{"compound": "amorphous SiO2 with 4.1 Si-CH3 groups/nm²", "system": "Cl atom (bonded to C of the surface) of reacted Cl2 (split into CH3Cl (with CH3 from the slab, with no bond to the surface) and Cl (on Si)), 0.69 nm⁻² coverage", "method": "HSE06 ΔSCF on r2SCAN+rVV10 geometries", "remark": "not checked against measurements; one small patch, and a learned potential made the glass; other products may be lower", "BE(Cl 2p3/2) − BE(Cl 2p3/2, Cl bonded to Cl in Cl2 gas) [eV]": -2.88}
{"compound": "Ru(0001) slab with an ordered (2×2) overlayer of O adatoms in threefold hcp positions (¼ monolayer)", "system": "Cl atom (bonded to Hf, and to Ru of the surface; one of 2 alike) of intact adsorbed HfCl4, 0.99 nm⁻² coverage", "method": "r2SCAN ΔSCF on r2SCAN+rVV10 geometries", "remark": "not checked against measurements", "BE(Cl 2p3/2) + Φ(adsorbate-free surface) − BE(Cl 2p3/2, Cl bonded to Hf in HfCl4 gas) [eV]": -2.33, "Cl 2p3/2 initial-state shift vs. Hf-bound Cl in HfCl4(g), adsorbate-free surface work function added [eV]": 0.19, "final-state effect on the Cl 2p3/2 core-electron binding energy shift from Cl bonded to Hf in gaseous HfCl4, with energy scales aligned by adding the adsorbate-free surface's work function [eV]": -2.52}
{"compound": "bare α-Al2O3(0001)", "system": "Cl atom (bonded to Al of the surface; Cl-surface Al 2.13 Å) of reacted SiH2Cl2 (split into SiH2 (on O) and 2 × Cl (on Al)), coverage 0.73 per nm²", "method": "PBEsol ΔSCF on r2SCAN+rVV10 geometries", "remark": "not checked against measurements; other products may be lower", "Cl 2p3/2 binding energy shift relative to Cl bonded to Si in gas-phase SiH2Cl2 [eV]": -3.54}